DFT results

fluorinated (001) surface of monoclinic HfO2 with a bridging F coverage of 7.6 nm⁻², surface Hf atom (bonded to 4 O and 2 F, and to O of the adsorbate; 1.0 Å below the adsorbate-free surface's top heavy atom) beside intact adsorbed HCOOH, surface concentration Γ = 0.95 nm⁻² / PBEsol ΔSCF on r2SCAN+rVV10 geometries (remark: its lab check passed, but had no case like this; one of several forms of this termination; the surface is metastable, as it has a lower form; less sure for a transition metal in a compound) / ΔBE(Hf 4f7/2) vs. the substrate peak 0.33 eV